crystal & space group & case & functional & remark & defect formation energy [eV] \\
\hline
intermetallic Y$_{5}$NiPb$_{3}$ & P6$_{3}$/mcm & neutral $\mathrm{Pb_{Y}}$ (8-fold site), 36-atom cell, chemical potentials of the pure elements & HSE06 & doubtful: it includes the strain energy of another functional's geometry & 1.37 \\
strontium aluminum telluride (SrAl$_{2}$Te$_{4}$) & Cccm & neutral $\mathrm{V_{Te}}$ (site 2 of 2), 28-atom cell, chemical potentials of the pure elements & r2SCAN & - & 2.96 \\
MgCu6Al & P-6m2 & neutral C interstitial, 24-atom cell, from the pure elements & PBEsol & - & 2.41 \\
BiSeBr & - & neutral Bi vacancy in a sheet, 36-atom cell, from the pure elements & PET-OMat-S (machine-learned potential) & - & 4.01 \\
Sn$_{5}$Ge$_{3}$Si$_{4}$ & Pm & neutral $\mathrm{Si_{Sn}}$ (site 5 of 5), 24-atom cell, chemical potentials of the pure elements & r²SCAN+rVV10 & - & 0.01 \\
Mg2Pt6B & P4/mmm & neutral Pt interstitial, 36-atom cell, from the pure elements & r²SCAN+SOC & - & 2.18 \\
intermetallic HfFe$_{6}$Ga$_{6}$ & Immm & neutral $\mathrm{V_{Ga}}$ (site 3 of 3), 26-atom cell, chemical potentials of the pure elements & PET-OMat-S (machine-learned potential) & - & 2.30 \\
scandium zirconium sulfide (ScZrS) & P4/nmm & neutral $\mathrm{Sc_{Zr}}$, 24-atom cell, chemical potentials of the pure elements & LDA & doubtful: it includes the strain energy of another functional's geometry & -0.21 \\
Sr2CaPt6PdB2 & P-1 & neutral Sr vacancy, 36-atom cell, from the pure elements & PBEsol & - & 2.54 \\
YPd3Al2 & P63/mmc & neutral Pd vacancy (4-fold site), 36-atom cell, from the pure elements & r²SCAN+SOC & doubtful: it includes the strain energy of another functional's geometry & 2.16 \\
GaAl6As6Sb & R3m & neutral As vacancy (site 1 of 6), 42-atom cell, from the pure elements & PBEsol+D3 & doubtful: it includes the strain energy of another functional's geometry & 3.04 \\
Y8Si3Te3Se & R-3m & neutral Si vacancy, 30-atom cell, from the pure elements & SG4 & doubtful: it includes the strain energy of another functional's geometry & 2.47 \\
Y$_{6}$Si$_{2}$AsTe$_{3}$ & P$\bar{1}$ & neutral $\mathrm{V_{Te}}$ (site 2 of 2), 36-atom cell, chemical potentials of the pure elements & MS0 & doubtful: it includes the strain energy of another functional's geometry & 3.88 \\
hafnium gold zinc carbide (Hf$_{4}$AuZnC$_{2}$) & P$\bar{6}$m2 & neutral $\mathrm{Zn_{Hf}}$ (site 1 of 2), 32-atom cell, chemical potentials of the pure elements & PBEsol & - & 2.79 \\
strontium bismuth oxide (Sr$_{7}$Bi$_{3}$O$_{2}$) & I4/mmm & neutral $\mathrm{V_{O}}$, 24-atom cell, chemical potentials of the pure elements & MACE-MPA-0 (machine-learned potential) & - & 6.60 \\
lanthanum iridium zinc germanide (La$_{2}$Ir$_{4}$ZnGe$_{3}$) & P$\bar{4}$m2 & neutral $\mathrm{H_{i}}$, 30-atom cell, chemical potentials of the pure elements & PBEsol & doubtful: this method may have relaxed the cell to another structure than the given one & -0.05 \\
intermetallic La$_{2}$AuGa$_{7}$ & P$\bar{4}$m2 & neutral $\mathrm{La_{i}}$, 30-atom cell, chemical potentials of the pure elements & PET-OMAD-S (machine-learned potential) & doubtful: the cell, or its vacuum, may be too small for this result & 1.75 \\
Al$_{3}$PO$_{7}$ & R3m & neutral $\mathrm{V_{O}}$ (3-fold site), 33-atom cell, chemical potentials of the pure elements & WC & doubtful: it includes the strain energy of another functional's geometry & 6.88 \\
intermetallic La$_{6}$PtZn$_{5}$ & C2/m & neutral $\mathrm{Pt_{Zn}}$ (next to 8 La), 36-atom cell, chemical potentials of the pure elements & AM05 & doubtful: it includes the strain energy of another functional's geometry & -1.40 \\
In$_{6}$AlP$_{2}$As$_{5}$ & Cm & neutral $\mathrm{In_{P}}$ (next to 4 In), 42-atom cell, chemical potentials of the pure elements & BEEF-vdW & doubtful: it includes the strain energy of another functional's geometry & 2.61 \\
intermetallic Ni$_{2}$InSn & Pmm2 & neutral $\mathrm{Sn_{In}}$ (next to 1 In, 6 Ni and 2 Sn), 24-atom cell, chemical potentials of the pure elements & r2SCAN & - & 0.09 \\
Hg$_{3}$S$_{2}$F$_{2}$ & I2$_{1}$3 & neutral $\mathrm{F_{i}}$, 28-atom cell, chemical potentials of the pure elements & TM & doubtful: it includes the strain energy of another functional's geometry & -0.45 \\
LaPSe & Pnma & neutral $\mathrm{V_{Se}}$, 24-atom cell, chemical potentials of the pure elements & SevenNet-l3i5 (machine-learned potential) & - & 2.63 \\
GaGeSb & R$\bar{3}$m & neutral $\mathrm{Ga_{Sb}}$, 24-atom cell, chemical potentials of the pure elements & r²SCAN+SOC & doubtful: it includes the strain energy of another functional's geometry & 0.93 \\
Eu2SO6 & C2/c & neutral O vacancy (site 3 of 3), 36-atom cell, from the pure elements & HSE06 & doubtful: it includes the strain energy of another functional's geometry & 4.22 \\
intermetallic YPd$_{9}$In$_{2}$ & P4/mmm & neutral $\mathrm{V_{In}}$, 24-atom cell, chemical potentials of the pure elements & r2SCAN & - & 3.45 \\
calcium nickel silicide (CaNiSi$_{3}$) & I4mm & neutral $\mathrm{V_{Ni}}$, 25-atom cell, chemical potentials of the pure elements & LDA & doubtful: it includes the strain energy of another functional's geometry & 2.57 \\
Hf$_{4}$Zr$_{4}$CN$_{7}$ & Cm & neutral $\mathrm{O_{i}}$, 48-atom cell, chemical potentials of the pure elements & HSE06 & doubtful: it includes the strain energy of another functional's geometry & -0.56 \\
La2PdZn & P21/m & neutral Zn vacancy, 32-atom cell, from the pure elements & PET-OMat-S (machine-learned potential) & - & 0.87 \\
K4Cu2AsSb & Amm2 & neutral K interstitial, 32-atom cell, from the pure elements & SOGGA & doubtful: it includes the strain energy of another functional's geometry & 1.60 \\
hafnium nickel boride (HfNi$_{2}$B$_{2}$) & I4/mmm & neutral $\mathrm{V_{Ni}}$, 25-atom cell, chemical potentials of the pure elements & PBEsol & - & 2.66 \\
Ta$_{4}$CuTe$_{4}$Se$_{4}$ & I$\bar{4}$m2 & neutral $\mathrm{Cu_{i}}$, 26-atom cell, chemical potentials of the pure elements & HSE06 & doubtful: it includes the strain energy of another functional's geometry & -0.03 \\